Simulation summary

Calculations on SnSb2Te [R3m] with r2SCAN+rVV10 yield a ρ_calc of 6.41 g/cm3, a decomposition energy ΔEd (compound minus competing phases) of 18 meV per atom, a cohesive energy Ec of 3.01 eV atom⁻¹ and an electronic density of states at the Fermi level N(EF) of 0.04 per eV per atom.

Calculations on Zn4TeSeS2 [I-4] with HSE06 yield a calculated lowest direct bandgap of 2.56 eV.

Calculations on NiPt2Ag2 [I4/mmm] with r2SCAN yield a max. atomic moment of 1.09 Bohr magnetons, a saturation magnetic polarisation Js of 0.00 T, a magnitude of the spin polarization at the Fermi level of 0.00 % and an energetic preference for ferromagnetism over the lowest-lying alternative ordering of -7 meV per magnetic atom.

Calculations on Ni3Cu7Ge2 [P-3m1] with r2SCAN yield an E_f of -0.02 eV atom⁻¹.

With r2SCAN, we obtain for Hf3PbB4 [P-6m2] a ρ_calc of 12.51 g/cm3, a decomposition energy ΔEd (compound minus competing phases) of 37 meV per atom, a cohesive energy Ec of 6.65 eV atom⁻¹ and an electronic density of states at the Fermi level N(EF) of 0.13 per eV per atom.

Calculations on CsNbF6 [R-3] with r2SCAN yield a shear modulus of 7 GPa and a modulus of elasticity in tension of 18 GPa.

With r2SCAN, we obtain for Zn(OH)F [Cmc2_1] a ρ_calc of 4.24 g/cm3, a decomposition energy ΔEd (compound minus competing phases) of 39 meV per atom and a cohesive energy Ec of 3.66 eV atom⁻¹.

With r2SCAN, we obtain for Y7SnN7 [P4/mmm] an E_f of -1.75 eV atom⁻¹.